Q: What does GGA-PBEsol give for the (100) surface of Nb4N5 (space group I4/m) (13.7 Å film)?
A: The surface energy is 2.08 J m-2.

Q: What does LDA give for a Br$_\text{Cl}$ center in a sheet of lithium hexachlorohafnate (sublattice concentration 1/24)?
A: The electron affinity is 4.21 eV.

Task: estimate the r²SCAN result for N substituting for O (site 1 of 2) in Ca5VO6 (space group C2/m) (1 in 24) (remark: not the ground state).
Answer: net μ$_{spin}$ per cell 11 μ_B and maximum local spin moment 2.401 μ_B

Task: estimate the r²SCAN result for the Gd$_2$CCl(11$\bar{2}$0) surface (space group R$\bar{3}$m) (film 5.5 angstroms in thickness).
Answer: computed band gap 0.00 eV

Q: What does GGA-PBEsol give for the Y$_3$RhIn$_2$Al$_3$(10$\bar{1}$0) surface (space group P$\bar{6}$2m) (film 12.3 angstroms in thickness)?
A: The surface energy is 1.29 J m-2.

Q: What does HSE06 give for the BaMgO$_2$(100) surface (space group P4/nmm) (film 5.9 angstroms in thickness)?
A: The IP is 4.76 eV.

Q: What does r²SCAN give for N substituting for B in Sc2Rh5B2Si (space group P4/mbm) (1 in 8)?
A: The length of lattice vector a is 9.085 Å, the c lattice constant is 3.135 Å and the relative change in mean atomic volume is 0.517 %.

Task: estimate the LDA+SOC result for a (100)-oriented film of RbMgAgTe$_2$ (thickness of about 9 Å, with substitution of the outermost Te by S).
Answer: electron affinity 3.12 eV